PBEsol run on La2TeSO2 in C2/m, 4 + 4 superlattice finished: atomic volume = 20.8 A^3/atom